Calculated properties

## monoclinic TlAgMg24Cd6O32 [Cm]
r2SCANh results
cell volume per atom: 12.8 Å³ per atom

## monoclinic LiScHfZrS6 [C2]
r2SCAN+rVV10 results
shear modulus of elasticity: 27 GPa
Young's modulus E: 67 GPa

## In2MoO6 [P321], (10-11) surface
DFT-r2SCAN results
E_surf: 0.93 J/m^2

## cubic Nb6Pd16Al7 [Fm-3m]
DFT (LDA) results
cell volume per atom: 14.8 Å³ per atom

## tetragonal Ti4TaWRe2Cd2 [P4mm]
r2SCAN+rVV10 results
calculated electronic band gap: 0.00 eV

## tetragonal KLa2AuTe6 [P4/nmm]
DFT-r2SCAN results
magnetic moment per atom: 0.00 μ_B/atom

## orthorhombic CuGa2PN4 (110) surface [Pmn21]
DFT-r2SCAN results
E_surf: 1.43 J/m^2

## tetragonal NaLiO [P4/nmm]
TDDFT on the F centre (PBE0, in an embedded cluster) results
average TD-DFT excitation energy of the F-center absorption band: 3.76 eV
F-centre excitation energy (lowest band component, TD-DFT): 3.70 eV
F-centre absorption band splitting by time-dependent density functional theory: 0.16 eV

## orthorhombic LiMg3InO5 [Cmcm]
HSEsol results
magnetic moment per atom: 0.00 μ_B/atom

## triclinic In17PaMo2TcO36 [P1]
DFT-r2SCAN results
incompressibility: 164 GPa

## PtTl [P6/mmm], (0001) surface, slab: large
DFT-r2SCAN results
hydrogen adsorption energy calculated with the r²SCAN functional: -0.39 eV
sulfur adsorption energy calculated with the r²SCAN functional: -0.65 eV
hydrogen adsorption energy minus sulfur adsorption energy with the r2SCAN meta-GGA functional: 0.26 eV

## trigonal Ca7Cd2Se3S6 [P-3m1]
an optimally tuned hybrid (PBE-based) results
tuned percentage of short-range HF exchange: 26.6 %
quadratic spread of the Wannier function used to tune the functional: 3.15 Å²

## Ca2CdSnTe4 [P4/mmm], (102) surface
r2SCAN+rVV10 results
E_surf: 0.52 J/m^2

## LiCu5Pt6O12 [P2/m], (21-1) surface
DFT-r2SCAN results
r2SCAN E_ad(H2O): -1.36 eV
r2SCAN E_ad(NH3): -2.08 eV
r²SCAN relative adsorption energy ΔΔE_ads(H2O − NH3): 0.72 eV

## orthorhombic RbKAl2Ta2O6F6 [Imm2]
DFT-r2SCAN results
ΔE_f: -3.36 eV/atom

## rhombohedral CaMg3O4 [R-3m], start: r²SCAN
G0W0 from r2SCAN results
smallest vertical quasi-particle gap at the G₀W₀ level with an r²SCAN reference: 7.42 eV
energy difference between the lowest direct and fundamental quasiparticle gaps (G₀W₀, r²SCAN starting point): 0.00 eV

## monoclinic Pb4Pt3Sn5O24 [P2]
HSEsol results
ΔE_f: -1.16 eV/atom

## monoclinic Na6SiO4(O2)2 [P21/m]
DFT-r2SCAN results
remark: the magnetic order is undecided
magnetic moment per atom: 0.13 μ_B/atom

## rhombohedral As2Te2Se [R-3m]
rev-vdW-DF2 results
mass per unit volume: 6.03 g/cm3
energy relative to competing phases: -15 meV/atom

## triclinic SrMg15As8N24 [P1], no spin
r2SCANh results
mass per unit volume: 3.95 g/cm3

## monoclinic SiO(SO4) [C2/c]
DFT-HSE06 results
HSE06 conduction-band complexity factor: 1
minimum eigenvalue of the electron effective mass tensor at the HSE06 level: 0.56 m_0
m_e* (HSE06, heaviest direction): 0.61 m_0
smallest HSE06-calculated vertical energy difference between the electron band and the next band near the CB edge: 1.41 eV
assured Fermi surface complexity factor for electrons from HSE06: 1
assured electron density-of-states effective mass (HSE06): 0.57 m_0

## tetragonal Sc5GeTe4 [I4/m]
r2SCAN+rVV10 results
cell volume per atom: 24.4 Å³ per atom

## triclinic HfZr3Sn4O12 [P1]
DFT-r2SCAN results
mass per unit volume: 6.69 g/cm3
energy relative to competing phases: 48 meV/atom
cohesive energy: 6.30 eV/atom

## tetragonal NaCaMgHfCo3Si3 [P4/nmm]
r2SCAN+rVV10 results
shear modulus of elasticity: 37 GPa
Young's modulus E: 87 GPa